Simulation summary

Compound & Case & Theory & Restoring force on SiCl at 111.53 fs [eV/Å] & Restoring force on SiCl at 142.33 fs [eV/Å] \\
\hline
pristine Si(100) in the p(2×2) buckled-dimer reconstruction after an uptake of 3.4 HCl nm⁻² & recoil ejection of SiCl from the surface, kick along the outward normal to the group SiCl as a whole, which has 3 Si-Si bonds to the surface and whose Si lies 1.95 Å below the highest atom, 1.18 nm² cell at 0 K, one trajectory after a recoil of 10.13 eV & r2SCAN molecular dynamics & 0.67 & 0.29 \\